Computed values

- trigonal Zn3SeTe2 in #156: PBEsol calculated smallest direct gap 0.566 eV
- monoclinic ordered Al0.5In0.5N in #12: PBEsol calculated smallest direct gap 1.950 eV [experiment: Al0.5In0.5N (alloy, wurtzite, P63mc): optical gap = 2.56 eV (film, sputtered on sapphire, degenerate n-type 10^20-10^21 cm-3, Burstein-Moss shifted)]
- trigonal YSc2N3 in #164: r2SCAN calculated smallest direct gap 1.062 eV
- GaAlBN3 in P3m1, at 12 GPa: GW (G0W0@PBEsol) calculated smallest direct gap 4.994 eV
- rhombohedral SnPbAs2 in #160: PBEsol+D3 calculated smallest direct gap 0.312 eV
- monoclinic AlInSc2N4 in #10, +2.25% [001] uniaxial strain: HSE06 calculated smallest direct gap 2.655 eV
- trigonal GeSi2 in #164, (0001)-plane biaxial strain: -2%: r2SCAN calculated smallest direct gap 1.797 eV
- trigonal Hf2Si3C5 in #156: HSE06@PBE calculated smallest direct gap 2.152 eV
- zincblende hafnium monocarbide, uniaxial ε_[001] = +3%, ε⊥ = 0: PBEsol calculated smallest direct gap 0.261 eV
- monoclinic ordered Ga0.5Al0.5N in #8, (100)-plane biaxial strain: +1%: PBE0@PBE calculated smallest direct gap 4.816 eV
- Sc4In3N7 in C2/m, -1% uniaxial strain along [010]: PBEsol calculated smallest direct gap 1.676 eV
- rhombohedral Hg3Cu6As4S12 in #146, +3% [0001] uniaxial strain: PBE calculated smallest direct gap 0.352 eV